Computed values

With spin-polarized r2SCAN+rVV10 on geometries relaxed without spin, we obtain for a tetragonal PbTiO$_{3}$(001) thin film (space group P4mm) with palladium (001) top and bottom electrodes shorted together (17 cation planes thick, ending in PbO, fcc Pd strained to fit the film, abrupt single-domain model) (remark: the same calculation in r2SCAN+rVV10 missed its lab check; includes any change in the interface's bonding) an electron barrier change ΔΦ$_{n}$ upon polarization switching (away from the electrode minus toward it) of 0.79 eV.
Calculations on a shorted capacitor of polar (Pca21) Hf0.5Zr0.5O2 (001) between Ti-ended TiN(111) electrodes (8 cation planes thick, ordered alloy, rock-salt TiN strained to fit the film, abrupt single-domain model, polarization counted from cubic fluorite, with Ti in place of all the outermost cations at its top interface, at the bottom electrode) with LDA on r2SCAN+rVV10 geometries (remark: the same calculation in r2SCAN+rVV10 missed its lab check; sensitive to spin; includes any change in the interface's bonding) yield an electron barrier change ΔΦ$_{n}$ upon polarization switching (away from the electrode minus toward it) of 0.36 eV.
With PBEsol with a finer k-mesh on r2SCAN+rVV10 geometries, we obtain for a BaTiO$_{3}$(001) thin-film capacitor (polar tetragonal P4mm phase) with TiN(001) electrodes at zero bias (short circuit) (16 cation planes thick, ending in TiO2 below and BaO above, rock-salt TiN strained to fit the film, abrupt single-domain model, at the top electrode) (remark: the same calculation in r2SCAN+rVV10 missed its lab check; the electrode is strained by up to 6.1%; carriers spilled into the film in r2SCAN+rVV10, so barriers and fields reflect a pinned band edge, not the interface; rough, as the potential in the film isn't linear; includes any change in the interface's bonding) an electron barrier change ΔΦ$_{n}$ upon polarization switching (away from the electrode minus toward it) of -0.36 eV.
Calculations on a shorted capacitor of tetragonal (P4mm) KNbO3 (001) between Ru-ended RuAl(001) electrodes (17 cation planes thick, ending in KO, CsCl-type RuAl strained to fit the film, abrupt single-domain model) with TASK on r2SCAN+rVV10 geometries (remark: the same calculation in r2SCAN+rVV10 missed its lab check; the electrode is strained by up to 5.8%; sensitive to the k-mesh; carriers spilled into the film in r2SCAN+rVV10, so barriers and fields reflect a pinned band edge, not the interface; includes any change in the interface's bonding) yield an electron barrier change ΔΦ$_{n}$ upon polarization switching (away from the electrode minus toward it) of 0.52 eV.
Calculations on a short-circuited Al(111)/wurtzite Al$_{0.67}$Sc$_{0.33}$N(0001)/Al(111) capacitor (8 cation planes thick, ordered alloy with zigzag chains of the rarer cation, fcc Al strained to fit the film, abrupt single-domain model, with 1 N added for each outermost cation at its top interface, at the bottom electrode) with RPBE on r2SCAN+rVV10 geometries (remark: the same calculation in r2SCAN+rVV10 missed its lab check; an electrode reconstructed; a band edge is near the Fermi level in r2SCAN+rVV10, so carriers may spill into the film; includes any change in the interface's bonding) yield an electron barrier change ΔΦ$_{n}$ upon polarization switching (away from the electrode minus toward it) of -0.27 eV.
With PBEsol with a finer k-mesh on r2SCAN+rVV10 geometries, we obtain for a shorted capacitor of tetragonal (P4mm) BaTiO3 (001) between SrO-ended SrRuO3(001) electrodes (17 cation planes thick, ending in TiO2, cubic perovskite SrRuO3 strained to fit the film, abrupt single-domain model) (remark: the same calculation in r2SCAN+rVV10 missed its lab check; a band edge may be pinned at the Fermi level; includes any change in the interface's bonding) an electron barrier change ΔΦ$_{n}$ upon polarization switching (away from the electrode minus toward it) of 0.64 eV.
Calculations on a short-circuited TiN(111)/Al$_{0.67}$Sc$_{0.33}$N(0001)/TiN(111) capacitor with a wurtzite film and Ti-terminated electrodes (16 cation planes thick, ordered alloy with zigzag chains of the rarer cation, rock-salt TiN strained to fit the film, abrupt single-domain model) with RPBE on r2SCAN+rVV10 geometries (remark: the same calculation in r2SCAN+rVV10 missed its lab check; the electrode is strained by up to 5.6%; includes any change in the interface's bonding) yield an electron barrier change ΔΦ$_{n}$ upon polarization switching (away from the electrode minus toward it) of -1.02 eV.
Calculations on a shorted capacitor of wurtzite GaN (0001) between N-ended HfN(111) electrodes (8 cation planes thick, rock-salt HfN strained to fit the film, abrupt single-domain model) with LDA on r2SCAN+rVV10 geometries (remark: the same calculation in r2SCAN+rVV10 missed its lab check; an electrode reconstructed; sensitive to the k-mesh; a band edge is near the Fermi level in r2SCAN+rVV10, so carriers may spill into the film; includes any change in the interface's bonding) yield an electron barrier change ΔΦ$_{n}$ upon polarization switching (away from the electrode minus toward it) of -0.32 eV.
With RPBE on r2SCAN+rVV10 geometries, we obtain for a short-circuited ZrN(111)/Al$_{0.75}$Sc$_{0.25}$N(0001)/ZrN(111) capacitor with a wurtzite film and N-terminated electrodes (8 cation planes thick, ordered alloy with zigzag chains of the rarer cation, rock-salt ZrN strained to fit the film, single domain) (remark: the same calculation in r2SCAN+rVV10 missed its lab check; an electrode reconstructed; an interface reacted; includes any change in the interface's bonding) an electron barrier change ΔΦ$_{n}$ upon polarization switching (away from the electrode minus toward it) of 0.52 eV.
With RPBE on r2SCAN+rVV10 geometries, we obtain for a shorted metal-ferroelectric-metal structure of Pca2_1 Hf$_{0.5}$Zr$_{0.5}$O$_{2}$(001) with W(111) as top and bottom electrodes (8 cation planes thick, ordered alloy, bcc W strained to fit the film, abrupt single-domain model, polarization counted from cubic fluorite) (remark: the same calculation in r2SCAN+rVV10 missed its lab check; the electrode is strained by up to 6.7%; includes any change in the interface's bonding) an electron barrier change ΔΦ$_{n}$ upon polarization switching (away from the electrode minus toward it) of -0.60 eV.
Calculations on a shorted capacitor of wurtzite Al0.67Sc0.33N (0001) between Pt(111) electrodes (8 cation planes thick, ordered alloy with zigzag chains of the rarer cation, at -2% biaxial strain, fcc Pt strained to fit the film, abrupt single-domain model) with PBEsol on r2SCAN+rVV10 geometries (remark: the same calculation in r2SCAN+rVV10 missed its lab check; includes any change in the interface's bonding) yield an electron barrier change ΔΦ$_{n}$ upon polarization switching (away from the electrode minus toward it) of -0.39 eV.
With r2SCAN+rVV10, we obtain for wurtzite Al$_{0.67}$Sc$_{0.33}$N(0001) sandwiched between short-circuited W-terminated WN(0001) electrodes (8 cation planes thick, ordered alloy with zigzag chains of the rarer cation, NiAs-type WN strained to fit the film, abrupt single-domain model) (remark: this method missed its lab check; includes any change in the interface's bonding) an electron barrier change ΔΦ$_{n}$ upon polarization switching (away from the electrode minus toward it) of -0.94 eV, a change in electron Schottky barrier height on polarization reversal, scaled to a thick film (P away from minus toward the electrode) of -0.88 eV and an effective screening length of -0.036 Å.
Calculations on a tetragonal PbTiO$_{3}$(001) thin film (space group P4mm) with platinum (001) top and bottom electrodes shorted together (17 cation planes thick, ending in TiO2, fcc Pt strained to fit the film, abrupt single-domain model, with Zr in place of all the outermost cations at its top interface, at the bottom electrode) with PBEsol with a finer k-mesh on r2SCAN+rVV10 geometries (remark: the same calculation in r2SCAN+rVV10 missed its lab check; a band edge is near the Fermi level in r2SCAN+rVV10, so carriers may spill into the film; includes any change in the interface's bonding) yield an electron barrier change ΔΦ$_{n}$ upon polarization switching (away from the electrode minus toward it) of 0.51 eV.
Calculations on a shorted capacitor of wurtzite Al0.67Sc0.33N (0001) on Pt(111) and under Ti-ended TiN(111) (8 cation planes thick, ordered alloy with zigzag chains of the rarer cation, fcc Pt and rock-salt TiN strained to fit the film, abrupt single-domain model, at the top electrode) with r2SCAN+rVV10 (remark: this method missed its lab check; the top electrode is strained by up to 5.6%; includes any change in the interface's bonding) yield an electron barrier change ΔΦ$_{n}$ upon polarization switching (away from the electrode minus toward it) of -1.04 eV, a change in electron Schottky barrier height on polarization reversal, scaled to a thick film (P away from minus toward the electrode) of -0.99 eV and an effective screening length of -0.041 Å.
With PBEsol on r2SCAN+rVV10 geometries, we obtain for a ferroelectric Pca2_1 ZrO$_{2}$(001) film sandwiched between Ta-terminated TaN(111) electrodes under short-circuit conditions (8 cation planes thick, rock-salt TaN strained to fit the film, abrupt single-domain model, polarization counted from cubic fluorite) (remark: the same calculation in r2SCAN+rVV10 missed its lab check; an electrode reconstructed; includes any change in the interface's bonding) an electron barrier change ΔΦ$_{n}$ upon polarization switching (away from the electrode minus toward it) of -0.51 eV.
Calculations on a short-circuited HfN(111)/AlN(0001)/HfN(111) capacitor with a wurtzite film and N-terminated electrodes (8 cation planes thick, rock-salt HfN strained to fit the film, abrupt single-domain model) with LDA on r2SCAN+rVV10 geometries (remark: the same calculation in r2SCAN+rVV10 missed its lab check; includes any change in the interface's bonding) yield an electron barrier change ΔΦ$_{n}$ upon polarization switching (away from the electrode minus toward it) of -1.59 eV.